First-principles data

When an Er substitutional on Ga in gallium antimonide is calculated with HSE06, the nearest-neighbor Er-Sb distance (charge state 0) is 2.92 Å and the Er dopant offset from the lattice site at q = 0 is 2.27 Å.